Calculated properties

DD-PBE0 on HSE06 geometries predicts that substitutional iron on the indium site (FeIn) in bixbyite indium(III) oxide (charge +1, spin 2, on the In site with 6 O at a mean 2.19 Å, about C2 symmetry, nucleus: In with 6 O at 2.12 to 2.39 Å, 3.85 Å from the atom with the most spin, mean of 2 alike) (remark: the isotropic part lacks core polarization) has an isotropic part of the ¹¹⁵In hyperfine interaction of 6.23 MHz and a ¹¹⁵In dipolar hyperfine coupling T (A∥ = A_iso + 2T) of 0.68 MHz.
PBEsol on HSE06 geometries gives the fluorine–fluorine complex (F_i–F_O) in monoclinic IGZO (InGaZnO4) in P2/m (Ga and Zn ordered in rows, charge +1, spin 1/2, on the O site with 2 Ga and 2 Zn at a mean 1.99 Å, about C1 symmetry, nucleus: In with 6 O at 2.16 to 2.23 Å, 5.15 Å from the atom with the most spin) (remark: the isotropic part lacks core polarization) an isotropic part of the ¹¹⁵In hyperfine interaction of -9.90 MHz and a ¹¹⁵In dipolar hyperfine coupling T (A∥ = A_iso + 2T) of -0.15 MHz.